Calculated properties

gaseous TaCl4(NMe2)⁺, doublet, cation of: tetrachloro(dimethylamido)tantalum by ωB97X-D3(BJ) -> shortest Ta-Cl distance (center to ligand) 2.222 Å, longest Ta-Cl distance (center to ligand) 2.290 Å, Ta-N distance 2.136 Å, smallest Cl-Ta-Cl angle 97 degrees, largest Cl-Ta-Cl angle 155 degrees, smallest Cl-Ta-N angle 77 degrees
gaseous TaCl4(NiPr2) by PBE0-D3(BJ) -> shortest Ta-Cl distance (centre to ligand) 2.286 Å, longest Ta-Cl distance (centre to ligand) 2.354 Å, Ta-N distance (centre to ligand) 1.898 Å, intrinsic atomic orbital charge on the central Ta 1.35 e, Bader charge on the central Ta 2.61 e
gaseous TaCl4(SMe)⁺, doublet, cation of: tetrachloro(methanethiolato)tantalum by ωB97X-D3(BJ) -> shortest Ta-Cl distance (center to ligand) 2.229 Å, longest Ta-Cl distance (center to ligand) 2.243 Å, Ta-S distance 2.658 Å, smallest Cl-Ta-Cl angle 98 degrees, largest Cl-Ta-Cl angle 119 degrees, smallest Cl-Ta-S angle 81 degrees
gaseous TaCl4(dmae), name: tetrachloro(2-dimethylaminoethoxo)tantalum by ωB97X-D3(BJ) -> shortest Ta-Cl distance (center to ligand) 2.283 Å, longest Ta-Cl distance (center to ligand) 2.355 Å, Ta-O distance 1.874 Å, Ta-N distance 2.446 Å, smallest Cl-Ta-Cl angle 87 degrees, largest Cl-Ta-Cl angle 174 degrees
gaseous TaCl2(OiPr)3 by PBE0-D3(BJ) -> shortest Ta-Cl distance (centre to ligand) 2.353 Å, longest Ta-Cl distance (centre to ligand) 2.426 Å, Ta-O distance (centre to ligand) 1.849 Å, intrinsic atomic orbital charge on the central Ta 1.66 e, Bader charge on the central Ta 2.89 e
gaseous TaCl4(dmp), name: tetrachloro(3-dimethylaminopropyl)tantalum by ωB97X-D3(BJ) -> shortest Ta-Cl distance (center to ligand) 2.280 Å, longest Ta-Cl distance (center to ligand) 2.351 Å, Ta-C distance (center to ligand) 2.183 Å, Ta-N distance 2.440 Å, smallest C-Ta-Cl angle 85 degrees, largest C-Ta-Cl angle 154 degrees
gaseous TaCl4(StBu)⁻, doublet, anion of: (tert-butanethiolato)tetrachlorotantalum by ωB97X-D3(BJ) -> shortest Ta-Cl distance (center to ligand) 2.343 Å, longest Ta-Cl distance (center to ligand) 2.424 Å, Ta-S distance 2.322 Å, smallest Cl-Ta-Cl angle 88 degrees, largest Cl-Ta-Cl angle 172 degrees, smallest Cl-Ta-S angle 86 degrees
gaseous TaCl3Br2⁻, doublet, anion of: dibromotrichlorotantalum by ωB97X-D3(BJ) -> shortest Ta-Cl distance (center to ligand) 2.321 Å, longest Ta-Cl distance (center to ligand) 2.398 Å, shortest Ta-Br distance (center to ligand) 2.480 Å, longest Ta-Br distance (center to ligand) 2.556 Å, Br-Ta-Br angle 90 degrees, smallest Br-Ta-Cl angle 90 degrees
gaseous TaCl5(PMe3)⁺, doublet, cation of: pentachloro(trimethylphosphine)tantalum by ωB97X-D3(BJ) -> shortest Ta-Cl distance (center to ligand) 2.213 Å, longest Ta-Cl distance (center to ligand) 2.350 Å, Ta-P distance 3.113 Å, smallest Cl-Ta-Cl angle 86 degrees, largest Cl-Ta-Cl angle 156 degrees, smallest Cl-Ta-P angle 66 degrees
gaseous TaCl5(py), name: pentachloro(pyridine)tantalum by ωB97X-D3(BJ) -> shortest Ta-Cl distance (center to ligand) 2.270 Å, longest Ta-Cl distance (center to ligand) 2.329 Å, Ta-N distance 2.346 Å, smallest Cl-Ta-Cl angle 89 degrees, largest Cl-Ta-Cl angle 167 degrees, smallest Cl-Ta-N angle 84 degrees
gaseous TaCl4I by PBE0-D3(BJ) -> shortest Ta-Cl distance (centre to ligand) 2.265 Å, longest Ta-Cl distance (centre to ligand) 2.311 Å, Ta-I distance (centre to ligand) 2.639 Å, intrinsic atomic orbital charge on the central Ta 1.19 e, Bader charge on the central Ta 2.47 e
gaseous TaCl4(O2CH), name: tetrachloro(formato)tantalum by ωB97X-D3(BJ) -> shortest Ta-Cl distance (center to ligand) 2.265 Å, longest Ta-Cl distance (center to ligand) 2.313 Å, Ta-O distance (center to ligand) 2.172 Å, smallest Cl-Ta-Cl angle 93 degrees, largest Cl-Ta-Cl angle 169 degrees, smallest Cl-Ta-O angle 85 degrees
gaseous TaCl4(NEt2), name: tetrachloro(diethylamido)tantalum by ωB97X-D3(BJ) -> shortest Ta-Cl distance (center to ligand) 2.315 Å, longest Ta-Cl distance (center to ligand) 2.339 Å, Ta-N distance 1.894 Å, smallest Cl-Ta-Cl angle 87 degrees, largest Cl-Ta-Cl angle 164 degrees, smallest Cl-Ta-N angle 98 degrees
gaseous TaCl4(iPr-amd), iPr-amd: N,N'-diisopropylacetamidinato by PBE0-D3(BJ) -> shortest Ta-Cl distance (centre to ligand) 2.309 Å, longest Ta-Cl distance (centre to ligand) 2.342 Å, shortest Ta-N distance (centre to ligand) 2.115 Å, longest Ta-N distance (centre to ligand) 2.136 Å, intrinsic atomic orbital charge on the central Ta 1.41 e, Bader charge on the central Ta 2.72 e
gaseous TaCl5(NMe3)⁻, doublet, anion of: pentachloro(trimethylamine)tantalum by ωB97X-D3(BJ) -> shortest Ta-Cl distance (center to ligand) 2.358 Å, longest Ta-Cl distance (center to ligand) 2.425 Å, Ta-N distance 2.468 Å, smallest Cl-Ta-Cl angle 88 degrees, largest Cl-Ta-Cl angle 175 degrees, smallest Cl-Ta-N angle 82 degrees